Simulation summary

With HSE, we obtain for Al-doped tetragonal (P42/nmc) Hf0.75Zr0.25O2 with Al on 6.25% of cation sites and compensating vacancies on 1.56% of O sites (0 GPa, Hf23Zr7Al2O63 quasirandom supercell, single configuration) (remark: the same calculation in r2SCAN+rVV10 missed its lab check; the tetragonal cell is distorted, and is tetragonal only on average; the cell is held, and may deform if free) a one third of the trace of the static dielectric tensor at fixed strain of 44.8, a lowest principal low-frequency permittivity at constant strain, electronic plus ionic of 22.5, a second-largest principal static permittivity at constant strain of 46.4 and a largest principal static ε_r at constant strain of 65.5.

With GGA-PBEsol, we obtain for tetragonal (P42/nmc) HfO2 with Tb on 18.8% of the cation sites and compensating vacancies on 4.69% of the O sites (stress-free, one quasi-random Hf26Tb6O61 cell) (remark: the same calculation in r2SCAN+rVV10 missed its lab check; the tetragonal cell is distorted, and is tetragonal only on average; linear only in small fields; functionals disagree widely; nearer to cubic than to tetragonal) a one third of the trace of the static dielectric tensor at fixed strain of 29.8, a lowest principal low-frequency permittivity at constant strain, electronic plus ionic of 26.8, a second-largest principal static permittivity at constant strain of 29.1 and a largest principal static ε_r at constant strain of 33.4.

Calculations on a (101) superlattice of rutile TiO2 and GeO2 (1 and 3 cation planes in turn, stress-free, space group P21/c, the ideal rutile cell's axes, single domain at 0 K and fixed strain) with r²SCAN+rVV10 with PBEsol's Born charges and ε∞ (remark: this method missed its lab check; undoped rutile TiO2 comes out much too soft) yield an average static dielectric constant of 54.8, a static ε_r normal to the layers of 17.8, a static dielectric constant along a of 65.9, a total (electronic + ionic) dielectric constant along b of 71.2 and a total (ionic + electronic) dielectric constant in the c direction of 27.4.

With GGA-PBEsol, we obtain for Pca2₁ Hf0.75Zr0.25O2 with 3.12% Si on the cation sites (0 GPa, Hf23Zr8SiO64 quasirandom supercell, single configuration) a one third of the trace of the static dielectric tensor at fixed strain of 24.3, a static k value along the long a-axis at fixed strain of 20.8, a strain-clamped static dielectric constant ε_bb of 27.2 and a clamped static relative permittivity along the polar axis c of 24.9.

Calculations on anatase-type TiO2 with Ti-site co-doping by 2 In and 1 Mo per 16 formula units (lowest-energy arrangement identified, zero stress, space group C2, ideal anatase setting with a ≤ b, monodomain, clamped (constant-strain) response at 0 K) with r²SCAN+rVV10 with PBEsol's Born charges and ε∞ (remark: this method missed its lab check; functionals disagree over twofold along one direction; functionals disagree on whether it's polar; the cell is polar, so this may be a frozen ferroelectric's response) yield an average static dielectric constant of 49.8, a static dielectric constant along a of 62.2, a total (electronic + ionic) dielectric constant along b of 62.2 and a total (ionic + electronic) dielectric constant in the c direction of 24.8.

Calculations on tetragonal (P42/nmc) HfO2 with Sc on 6.25% of the cation sites and P on 6.25% of the cation sites (stress-free, one quasi-random Hf28Sc2P2O64 cell) with DFT-LDA (remark: the same calculation in r2SCAN+rVV10 missed its lab check; the tetragonal cell is distorted, and is tetragonal only on average; the cell is held, and may deform if free; linear only in small fields) yield a one third of the trace of the static dielectric tensor at fixed strain of 45.5, a lowest principal low-frequency permittivity at constant strain, electronic plus ionic of 26.2, a second-largest principal static permittivity at constant strain of 36.3 and a largest principal static ε_r at constant strain of 73.8.

Calculations on the P21/c monoclinic phase of Hf0.5Zr0.5O2 with Ho dopants at 18.8% of cation sites and charge-neutralizing O vacancies at 4.69% of sites (0 GPa, Hf13Zr13Ho6O61 quasirandom supercell, single configuration) with HSE yield a one third of the trace of the static dielectric tensor at fixed strain of 17.4, a lowest principal low-frequency permittivity at constant strain, electronic plus ionic of 15.5, a second-largest principal static permittivity at constant strain of 17.9 and a largest principal static ε_r at constant strain of 18.8.

With GGA-PBEsol, we obtain for tetragonal P42/nmc HfO2 with Y and W substituting 12.5% and 6.25% of the cations, respectively (0 GPa, Hf26Y4W2O64 quasirandom supercell, single configuration) (remark: the same calculation in r2SCAN+rVV10 missed its lab check; the tetragonal cell is distorted, and is tetragonal only on average) a one third of the trace of the static dielectric tensor at fixed strain of 30.4, a lowest principal low-frequency permittivity at constant strain, electronic plus ionic of 24.7, a second-largest principal static permittivity at constant strain of 32.6 and a largest principal static ε_r at constant strain of 33.8.

Calculations on Hf0.5Zr0.5O2 in the tetragonal P42/nmc structure with Y replacing 12.5% of the cations and F replacing 6.25% of the anions (0 GPa, Hf14Zr14Y4O60F4 quasirandom supercell, single configuration) with DFT-LDA (remark: the same calculation in r2SCAN+rVV10 missed its lab check; the cell is held, and may deform if free; linear only in small fields; functionals disagree widely) yield a one third of the trace of the static dielectric tensor at fixed strain of 40.7, a lowest principal low-frequency permittivity at constant strain, electronic plus ionic of 21.1, a second-largest principal static permittivity at constant strain of 44.3 and a largest principal static ε_r at constant strain of 56.8.

With GGA-PBEsol, we obtain for Hf0.5Zr0.5O2 in the tetragonal P42/nmc structure with Sc replacing 6.25% of the cations and H replacing 3.12% of the anions (0 GPa, Hf15Zr15Sc2O62H2 quasirandom supercell, single configuration) (remark: the same calculation in r2SCAN+rVV10 missed its lab check) a one third of the trace of the static dielectric tensor at fixed strain of 57.7, a lowest principal low-frequency permittivity at constant strain, electronic plus ionic of 19.5, a second-largest principal static permittivity at constant strain of 75.9 and a largest principal static ε_r at constant strain of 77.8.

Calculations on Hf0.5Zr0.5O2:Ca,Ta (6.25 and 12.5 cat%, respectively) in the monoclinic P21/c phase (0 GPa, Hf13Zr13Ta4Ca2O64 quasirandom supercell, single configuration) with DFT-LDA yield a one third of the trace of the static dielectric tensor at fixed strain of 19.0, a lowest principal low-frequency permittivity at constant strain, electronic plus ionic of 15.4, a second-largest principal static permittivity at constant strain of 19.8 and a largest principal static ε_r at constant strain of 21.8.

Calculations on polar o-Hf0.5Zr0.5O2 co-doped on the cation sublattice with Al (6.25%) and P (6.25%) (0 GPa, Hf14Zr14Al2P2O64 quasirandom supercell, single configuration) with HSE yield a one third of the trace of the static dielectric tensor at fixed strain of 24.1, a static k value along the long a-axis at fixed strain of 19.7, a strain-clamped static dielectric constant ε_bb of 24.0 and a clamped static relative permittivity along the polar axis c of 28.5.

Calculations on Cd-substituted rocksalt MgO (4 Cd_Mg per 16-f.u. cell) (one special quasirandom structure, stress-free geometry, space group P1, pseudocubic a ≤ b ≤ c, mechanically clamped single domain at 0 K) with GGA-PBEsol (remark: the same calculation in r2SCAN+rVV10 missed its lab check; r2SCAN+rVV10 misses the rise in permittivity seen in real (Be,Mg)O films) yield an average static dielectric constant of 15.5, a static dielectric constant along a of 15.6, a total (electronic + ionic) dielectric constant along b of 14.9 and a total (ionic + electronic) dielectric constant in the c direction of 15.8.

With GGA-PBEsol, we obtain for Na-doped tetragonal (P42/nmc) ZrO2 with Na on 6.25% of cation sites and compensating vacancies on 4.69% of O sites (0 GPa, Zr30Na2O61 quasirandom supercell, single configuration) (remark: the same calculation in r2SCAN+rVV10 missed its lab check) a one third of the trace of the static dielectric tensor at fixed strain of 37.5, a lowest principal low-frequency permittivity at constant strain, electronic plus ionic of 26.0, a second-largest principal static permittivity at constant strain of 41.4 and a largest principal static ε_r at constant strain of 45.0.

Calculations on HfO2:Y,V (6.25 and 6.25 cat%, respectively) in the monoclinic P21/c phase (0 GPa, Hf28Y2V2O64 quasirandom supercell, single configuration) with DFT-LDA yield a one third of the trace of the static dielectric tensor at fixed strain of 23.7, a lowest principal low-frequency permittivity at constant strain, electronic plus ionic of 15.4, a second-largest principal static permittivity at constant strain of 22.3 and a largest principal static ε_r at constant strain of 33.4.

Calculations on holmium-doped ZrO2 in the polar Pca2_1 phase, Ho on 12.5% of cation sites with compensating V_O on 3.12% of O sites (0 GPa, Zr28Ho4O62 quasirandom supercell, single configuration) with GGA-PBEsol (remark: a more distorted form of the stress-free polar phase is lower) yield a one third of the trace of the static dielectric tensor at fixed strain of 26.5, a static k value along the long a-axis at fixed strain of 21.8, a strain-clamped static dielectric constant ε_bb of 27.0 and a clamped static relative permittivity along the polar axis c of 30.9.